Calculated properties

Calculations on InAgNi$_{2}$ in P-6m2 with MACE-MPA-0 (machine-learned potential) yield a volume of 16.7 Å³ per atom.
Calculations on FeCu$_{2}$Ca$_{3}$O$_{6}$ in P4/mmm (+0.5% biaxial strain parallel to (001)) with PET-OMat-S (machine-learned potential) yield a volume of 12.3 Å³ per atom.